Within PBEsol, Ni₂Ag₃ [R-3m] is found to have a total magnetic moment per atom of 0.08 μB per atom.
Within MS1, Ge2NiCl6 [P-3] is found to have an average electron effective mass of 3.33 m₀.